Computed values

With PBEsol on HSE06 geometries, we obtain for interstitial Li in monoclinic HfO2 [P21/c] (charge 0, spin 1/2, about C1 symmetry, nucleus: O with 4 Hf at 2.13 to 2.25 Å, 3.82 Å from the atom with the most spin) (remark: this charge is never the stable one) an a$_{iso}$(¹⁷O) of -1.19 MHz, an anisotropic ¹⁷O hyperfine coupling constant b (A∥ = a + 2b) of -3.40 MHz, an electric quadrupole interaction constant eQV_zz/h of O-17 of -0.68 MHz and an integrated spin magnetization in the atom's Voronoi volume of 0.044 electrons.
With DD-PBE0 on HSE06 geometries, we obtain for the Ge-O pair (Ge$_{\mathrm{Si}}$–O$_{\mathrm{i}}$) in quartz (SiO$_{2}$) [P3$_{2}$21, trigonal] (charge +1, spin 1/2, about C1 symmetry, nucleus: O with 2 Si at 1.59 to 1.63 Å, 3.17 Å from the atom with the most spin) an a$_{iso}$(¹⁷O) of -6.36 MHz, an anisotropic ¹⁷O hyperfine coupling constant b (A∥ = a + 2b) of -3.31 MHz, an electric quadrupole interaction constant eQV_zz/h of O-17 of -5.08 MHz and an integrated spin magnetization in the atom's Voronoi volume of 0.015 electrons.
Calculations on P at the Al position (P$_{\mathrm{Al}}$) in α-Al$_{2}$O$_{3}$ [R-3c, rhombohedral] (charge +1, spin 1/2, about C3 symmetry, nucleus: O with 4 Al at 1.85 to 2.00 Å, 4.15 Å from the atom with the most spin, mean of 3 alike) with HSE (remark: this charge is never the stable one) yield an a$_{iso}$(¹⁷O) of -3.90 MHz, an anisotropic ¹⁷O hyperfine coupling constant b (A∥ = a + 2b) of -0.57 MHz, an electric quadrupole interaction constant eQV_zz/h of O-17 of 2.60 MHz, an EFG asymmetry parameter η of 0.50, an integrated spin magnetization in the atom's Voronoi volume of 0.003 electrons and a PAW-sphere p spin population of the atom of 0.002 electrons.